Formula; Symmetry; Functional; Calculated VBM–CBM gap [eV]; lab value
orthorhombic K₂LiCrSe₄; Fddd; HSE06; 0.38; -
hexagonal FrIrO₃; P6₃/mmc; HSE06; 0.00; -
tetragonal NaTaO₃; P4/mbm; HSE06; 3.79; NaTaO3 (Pnma): band gap 3.91 eV
tetragonal RbAg₂Cd₂Cl₇; I4/mmm; HSE06; 2.25; -
monoclinic Rb₂RhNp₂S₆; C2/m; HSE06; 0.98; -
RbNaPdSb2; Cmcm; HSE06; 0.00; -
CrSeS; P21/m; HSE06; 0.00; -
NaBa3PaO6; R-3c; HSE06; 5.45; -
cubic NaTl₂IrCl₆; Fm3̄m; HSE06; 3.11; -
orthorhombic FrCeAuSe₃; Cmcm; r2SCAN+rVV10; 0.70; -
orthorhombic YbPdO₃; Cmcm; HSE06; 0.96; -
rhombohedral BaPd₃H₆; R3; HSE06; 0.00; -